DFT results

When the reaction Y-O + HCl → Y-Cl + H-O of one molecule with one Y-O bond in a-Y2O3 (breaking one 2.32 Å bond, chosen for its low saddle-point energy, between an attacked Y with 6 O ligands and a leaving O linking 3 Y at 96° and 131° to the bond) is calculated with PBE0-D3(BJ) on r2SCAN+rVV10 geometries (remark: the same calculation in r2SCAN+rVV10 missed its lab check on reaction energies; a learned potential made the glass; other bonds change too; the search is unsure in glasses with a metal; the molecule falls apart with no barrier), the reaction energy ΔE referenced to the isolated molecule and the bare glass, negative if favorable is -1.62 eV.
We ran RPBE//rev-vdW-DF2 on Si3H8* → SiH3SiHSiH3* + H* on the Ni-terminated δ-Ni2Si(100) surface (b < a < c setting) with 5.7 Cl/nm² preadsorbed (periodic surface cell of 1.05 square nanometres) (remark: not checked against measurements; an adsorbed state may be short-lived; it may split as it lands) and found that its energy change of the surface reaction, each species adsorbed on its own is 0.03 eV.
When the reaction CH3NC(CH3)NCH2* → CH3NC(CH3)NCH* + H* on Al-terminated NiAl(100) is calculated with optB88-vdW//rev-vdW-DF2 (remark: not checked against measurements), the energy change of the surface reaction, each species adsorbed on its own is 0.42 eV.
When the reaction O-AlMeCl* + O3 → O-AlCl(OOOMe)* (oxidant's insertion; following O-H* + AlMe2Cl → O-AlMeCl* + CH4; the grafted Al is bonded to one O and two OH of the surface) on hydroxylated α-Al2O3(0001), with 15.3 bridging OH per nm² (1.37 nm² cell) is calculated with r2SCAN+rVV10 (remark: not checked against measurements), the energy of reaction, from isolated reactants to product is -3.64 eV and the best-site reaction energy, separated reactants to product (best of the sites found) is -3.80 eV.
We ran r2SCAN+rVV10//rev-vdW-DF2 on the reaction Hf(cyclo[CCHCHCHCH])Cl3* → HfCl3* + cyclo[CCHCHCHCH]* on Hf/N-terminated HfN(100) (remark: this method puts whole depositions too far uphill) and found that its energy change of the surface reaction, each species adsorbed on its own is 1.35 eV.
We ran RPBE//rev-vdW-DF2 on the CH2CN* fragmentation step giving CH2* + CN* on a NiSi(111) slab with an Ni/Si mixed termination (remark: not checked against measurements) and found that its energy change of the surface reaction, each species adsorbed on its own is 0.40 eV.
We ran RPBE//rev-vdW-DF2 on the reaction NH3* + F* → NH2* + HF* on Mo/Si-terminated tetragonal MoSi2(110) (remark: not checked against measurements) and found that its energy change of the surface reaction, each species adsorbed on its own is 1.07 eV.
We ran optB88-vdW//rev-vdW-DF2 on the step in which adsorbed CHC(CF3)O and adsorbed O react to give adsorbed CC(CF3)O and adsorbed OH on Rh(100) (remark: not checked against measurements) and found that its energy change of the surface reaction, each species adsorbed on its own is 0.26 eV.
We ran RPBE//r2SCAN+rVV10 on the etch step *TaOCl + *Cl → TaOCl2(g) (the Ta is an adatom, and takes Cl from the terrace) on Ta(110) with 3.3 Cl per nm² on its terrace (1.23 nm² cell) (remark: not checked against measurements) and found that its reaction energy with the adsorbed products as the final state is 0.99 eV and its reaction energy, final state the adsorbed product in its most stable form found is 0.59 eV.
We ran r2SCAN+rVV10//rev-vdW-DF2 on the decomposition of surface-bound NH3 to surface-bound NH2 and H on Ru(0001) with 6.9 coadsorbed Cl atoms per nm² (periodic surface cell of 1.02 square nanometres) (remark: not checked against measurements) and found that its energy change of the surface reaction, each species adsorbed on its own is 0.71 eV.
We ran RPBE//rev-vdW-DF2 on the reaction Ni(tmeda)* → Ni* + tmeda* on Si-terminated NiSi2(111) precovered with 5.2 Cl per nm² (1.15 nm² cell, tmeda: tetramethylethylenediamine) (remark: this method puts whole depositions too far uphill) and found that its energy change of the surface reaction, each species adsorbed on its own is 0.53 eV.
When the reaction SiH2(g) → SiH2* (addition to dangling bonds; one Si atom bonds to the bare site) at a bare C atom on otherwise H-covered C(001)-2×1 (diamond) (neighbouring C capped by H, 1.01 nm² simulation cell) is calculated with ωB97M-V//r2SCAN+rVV10 (remark: not checked against measurements; a structure isn't fully relaxed), the energy of reaction, from isolated reactants to product is -2.88 eV.
When the elementary step *PH → *H + *P on the Al-terminated (10-11) surface of Ni2Al3 is calculated with r2SCAN+rVV10//rev-vdW-DF2 (remark: not checked against measurements), the energy change of the surface reaction, each species adsorbed on its own is -1.18 eV.
When the reaction Si-CH3 + H2S → Si-SH + CH4 of one molecule with one Si-CH3 bond in low-k organosilicate glass (SiCOH) with a 1:3 CH3:Si ratio (Si30C10O55H30 supercell) (a single 1.84 Å bond, picked for its low TS energy, between the attacked Si (bound to 3 O, 1 C) and the leaving C (bound to 3 H, 1 Si, angles to the bond 109°, 111°, 112°)) is calculated with r2SCAN on r2SCAN+rVV10 geometries (remark: the same calculation in r2SCAN+rVV10 missed its lab check on reaction energies; the glass is a bond-switching model), the ΔE_rxn (vs. free molecule + empty glass, by-product removed to the gas phase, negative = favourable) is -0.59 eV.
When the dissociation of adsorbed Ir(CH2CCH2)(CO)3 to adsorbed Ir(CO)3 and CH2CCH2 on the Ir(111) surface with CH3C preadsorbed at a coverage of 6.2 nm⁻² (periodic surface cell of 1.61 square nanometres) is calculated with r2SCAN+rVV10//rev-vdW-DF2 (remark: this method puts whole depositions too far uphill; an adsorbed state may be short-lived), the energy change of the surface reaction, each species adsorbed on its own is -0.75 eV.
When the reaction AsH3(g) + CH3* → AsH2* + CH4(g) (exchange with a surface group; the molecule's H atom bonds to the surface group's C atom, and the rest of the molecule stays on the surface) at a surface Al atom on otherwise clean AlAs(110) surface (neighbouring As capped by H, 1.36 nm² simulation cell) is calculated with HSE06-D3(BJ)//r2SCAN+rVV10 (remark: not checked against measurements), the energy of the separated products relative to the separated reactants is -0.89 eV and the reaction energy ΔE, separated reactants → adsorbed products (before desorption) is -1.21 eV.
We ran rev-vdW-DF2 on the surface reaction SiH3Cl* → SiH3* + Cl* over PtSi(011), Si-terminated, axes b < a < c, with a preadsorbed Si density of 15.8 per nm² (periodic surface cell of 1.58 square nanometres) (remark: not checked against measurements; the surface itself rearranges; the layer rearranges into a lower form than its reference; the search may have missed a lower arrangement of the layer) and found that its energy change of the surface reaction, each species adsorbed on its own is -1.29 eV.
We ran RPBE//r2SCAN+rVV10 on the reaction NH2(g) + H* → NH3(g) (abstraction by a radical) at a surface N adatom on 2×2-reconstructed InN(0001) surface with N adatoms and H coverage (1.30 nm² simulation cell) (remark: not checked against measurements) and found that its energy of the separated products relative to the separated reactants is -0.21 eV, its reaction energy ΔE, separated reactants → adsorbed products (before desorption) is -0.47 eV and its E_des of the gaseous product is 0.26 eV.
We ran r2SCAN+rVV10//rev-vdW-DF2 on HF* dissociation to F* + H* on F-precovered (17.7 nm⁻²) Si-terminated Mo3Si(110) (periodic surface cell of 1.35 square nanometres) (remark: not checked against measurements; the surface itself rearranges; the layer rearranges into a higher form than its reference, and a lower one may exist) and found that its energy change of the surface reaction, each species adsorbed on its own is 0.15 eV.
When the reaction Al(N(CH3)2)3* → Al(N(CH3)2)2* + N(CH3)2* on Al/Cu-terminated η2-CuAl(001) (axes b < c < a) is calculated with RPBE//rev-vdW-DF2 (remark: this method puts whole depositions too far uphill), the energy change of the surface reaction, each species adsorbed on its own is -0.16 eV.
We ran RPBE//rev-vdW-DF2 on SiBr2I2* scission to SiBr2I* + I* on Si-terminated ZrSi2 (021) (axis convention c < a < b) (remark: not checked against measurements) and found that its energy change of the surface reaction, each species adsorbed on its own is -1.19 eV.
We ran r2SCAN+rVV10 on the reaction In-O + HCl → In-Cl + H-O of one molecule with one In-O bond in a-InGaZnO4 (typical-bond average, N = 3) (remark: this method missed its lab check on reaction energies; a learned potential made the glass; the search is unsure in glasses with a metal; at some sites the attacked bond doesn't fully break) and found that its reaction energy ΔE referenced to the isolated molecule and the bare glass, negative if favorable is 0.82 eV.
We ran rev-vdW-DF2//r2SCAN+rVV10 on the reaction Al (adatom) + Si (top layer) → Al (top layer) + Si (adatom) (an adatom's exchange into the top layer) on clean (001) surface of silicon with 2×1 periodicity (2.36 nm² simulation cell) (remark: not checked against measurements; its electronic state is in doubt) and found that its reaction energy, E(products) − E(reactants) is 0.58 eV.
When the reaction O-H* + O-Ga(NMe2)2* → (O)2Ga(NMe2)* + HNMe2 (later ligand exchange; following O-H* + Ga(NMe2)3 → O-Ga(NMe2)2* + HNMe2; the grafted Ga is bonded to one O and one OH of the surface) on amorphous SiO2 with 4.1 OH per nm² (1.45 nm² cell) is calculated with HSE06-D3(BJ)//r2SCAN+rVV10 (remark: not checked against measurements; one patch of a glass that a learned potential made; the starting surface has a lower form), the energy of the separated products relative to the initial state is 2.29 eV, the energy of reaction to the separated products at the best site found is 0.42 eV, the ΔE to the adsorbed products (before desorption) is -0.12 eV and the desorption energy E_des of the gaseous product is 2.41 eV.